{"formula": "monoclinic TaNi2Te3", "sg": "No. 11", "case": "free-standing 2D crystal, 1 ML", "xc": "r²SCAN+rVV10", "cleavage energy [J/m2]": 0.37}
{"formula": "monoclinic Sr2In2O5(100) surface", "sg": "No. 12", "case": "film 4.8 angstroms in thickness", "xc": "GW (G0W0 from PBE)", "calculated smallest valence-to-conduction band gap at the same k-point [eV]": 3.374}
{"formula": "tetragonal CaY3Si8", "sg": "No. 115", "case": "neutral V_Y center (site 2 of 2), vs. pure elements, 48 atoms/cell", "xc": "PET-MAD-S 1.6 (machine-learned potential)", "formation energy E_f [eV]": 2.85}
{"formula": "tetragonal LaPdZnGa2(100) surface", "sg": "No. 119", "case": "film 8.7 angstroms in thickness", "xc": "r2SCAN", "E_vac − EF [eV]": 3.65}
{"formula": "trigonal IrSn", "sg": "No. 164", "case": "Hf_Sn center, 1 out of 18", "xc": "LDA", "N(E) within ~0.4 eV of EF [states/eV per atom]": 0.441}
{"formula": "rhombohedral LaAg8Te6", "sg": "No. 148", "xc": "mBEEF", "N(E) within ~0.4 eV of EF [states/eV per atom]": 0.402}
{"formula": "tetragonal MgGeAs2", "sg": "No. 122", "case": "Ni_Ge center, 1 out of 8", "xc": "r2SCAN", "calculated largest gap near EF [eV]": 0.733, "calculated occupied-unoccupied gap [eV]": 0.000}
{"formula": "BaRhIn2", "case": "(001) film, about 8 Å thick, with Ga for the outermost In", "xc": "LDA", "N(E) within ~0.2 eV of EF [states/eV per atom]": 0.425}